Simulation summary

Ba₂AlBiO₆ in R3̄, on the lattice of Ba2ScBiO6 by DFT-HSE06 -> computed electronic band gap 0.6 eV